[rev-vdW-DF2] elementary step *PO → *O + *P on Ru(0001) (remark: not checked against measurements): reaction energy E_rxn, non-interacting separate adsorbates = -0.83 eV
[RPBE//rev-vdW-DF2] the reaction CH3C* → CH3* + C* on Mo(111) (remark: not checked against measurements): reaction energy E_rxn, non-interacting separate adsorbates = 0.06 eV
[HSE06-D3(BJ)//r2SCAN+rVV10] Si(100)(2×1) with two H atoms per dimer (one on each Si), etch step (*O)(*Si)(*SiH)SiH + H(g) → (*O)(*SiH)SiH2 + *Si• (H• breaking the Si-Si back bond; O inserted in one of its back bonds), 1.18 nm² cell (remark: not checked against measurements): ΔE (separated reactants → product) = -1.44 eV
[RPBE//r2SCAN+rVV10] clean rhodium (111) surface, reaction Cl* + H* → HCl (ligand's removal by adsorbed hydrogen; following HCl → Cl* + H*), 0.99 nm² cell (remark: not checked against measurements; its electronic state is in doubt; r2SCAN+rVV10's magnetism here may be an artefact): ΔE_rxn (separated products) = 1.08 eV, energy of reaction to the adsorbed products (desorption not included) = 1.26 eV, energy required to desorb the gaseous product = -0.18 eV
[rev-vdW-DF2//r2SCAN+rVV10] amorphous SiO2 with 4.1 OH per nm², reaction O-H* + MoO2Cl2 → O-MoO2Cl* + HCl at a full inhibitor layer of 1,3-dimethylimidazol-2-ylidene (bound by IMe + H* → C5H9N2*; 0.7 per nm²), 1.45 nm² cell (remark: not checked against measurements; includes a rearrangement of the surface; one patch of a glass that a learned potential made; the slab has a lower form): overall energy change of reaction from isolated reactants to isolated products = 0.03 eV
[rev-vdW-DF2] CH2CH2OH* dissociation to CH2CHOH* + H* at the (111) surface of copper (remark: not checked against measurements): reaction energy E_rxn, non-interacting separate adsorbates = 0.09 eV
[r2SCAN+rVV10] non-crystalline Ta2O5 with 4.7 surface OH groups per square nanometer, reaction O-H* + Ru(acac)3 → O-Ru(acac)2* + Hacac (Ru(acac)3 = tris(acetylacetonato)ruthenium), 1.27 nm² cell (remark: not checked against measurements; one patch of a glass that a learned potential made; the slab has a lower form): ΔE_rxn (separated reactants → adsorbed products) = -1.54 eV, overall energy change of reaction from isolated reactants to isolated products = 0.28 eV, energy of desorption of the volatile product = 1.81 eV
[rev-vdW-DF2] the reaction cyclo[CH2CH2CHCHCH2CHCHCH]* → cyclo[CH2CHCHCHCH2CHCHCH]* + H* on Al-terminated θ-CuAl2(001) (remark: not checked against measurements): reaction energy E_rxn, non-interacting separate adsorbates = 0.28 eV
[r2SCAN+rVV10] a-Si3N4 with 4.3 NH2/nm² and 4.3 NH/nm², reaction MoO2Br2 → MoO2Br2* (in which the surface's Si-N bond parts) at a full inhibitor layer of acetylacetone (enol) (bound by Hacac + NH2* → C5H7O2* + NH3; 3.4 per nm²), less one molecule per cell,, 1.16 nm² cell (remark: not checked against measurements; its edge-sharing tetrahedra may be unusually reactive; one patch of a glass that a learned potential made; the slab has a lower form): ΔE_rxn (separated reactants → adsorbed products) = -1.10 eV
[RPBE//rev-vdW-DF2] Si2(a) → 2 Si(a), RhAl(110), Al/Rh termination (remark: not checked against measurements; an adsorbate's atoms are at most weakly bonded to each other): reaction energy E_rxn, non-interacting separate adsorbates = -0.02 eV
[RPBE//rev-vdW-DF2] surface reaction MoBr2(ads) → MoBr(ads) + Br(ads) on the Mo/N-terminated (001) plane of β-Mo2N (remark: this method puts whole depositions too far uphill): reaction energy E_rxn, non-interacting separate adsorbates = 0.04 eV
[rev-vdW-DF2] the reaction Al(C2H5)(CH3)* → Al(CH3)* + C2H5* on Al-terminated Al3Ti(110) (remark: this method puts whole depositions too far uphill): reaction energy E_rxn, non-interacting separate adsorbates = 0.01 eV
[RPBE//rev-vdW-DF2] reaction TiN* → Ti* + N* on N/Ti-terminated TiN(100) (remark: this method puts whole depositions too far uphill): reaction energy E_rxn, non-interacting separate adsorbates = 3.13 eV
[RPBE//rev-vdW-DF2] Hf(NH2)Br(ads) → Hf(NH)Br(ads) + H(ads) on HfN(100) with mixed Hf/N termination (remark: this method puts whole depositions too far uphill; the program warned about an electronic state): reaction energy E_rxn, non-interacting separate adsorbates = -0.44 eV
[r2SCAN+rVV10//rev-vdW-DF2] CH2CHCH* dissociation to CH2CHC* + H* at the (211) surface of iridium (remark: not checked against measurements): reaction energy E_rxn, non-interacting separate adsorbates = -0.41 eV
[rev-vdW-DF2//r2SCAN+rVV10] non-crystalline Al2O3 with 7.2 surface OH groups per square nanometer, reaction O-H* + Ru(tmm)(CO)3 → O-Ru(CO)3(tmm·H)* (Ru(tmm)(CO)3 = tricarbonyl(trimethylenemethane)ruthenium) at a full inhibitor layer of bis(dimethylamino)dimethylsilane (bound by SiMe2(NMe2)2 + H* → SiC4H12N* + C2H7N; 1.8 per nm²), 1.11 nm² cell (remark: not checked against measurements; one patch of a glass that a learned potential made; the slab has a lower form): ΔE_rxn (separated reactants → adsorbed products) = 0.89 eV
[rev-vdW-DF2] c-[CCHCH(O)CHCHCH]* + O* → c-[CCH(O)CHCCHCH]* + OH* on W(110) (remark: not checked against measurements): reaction energy E_rxn, non-interacting separate adsorbates = 1.48 eV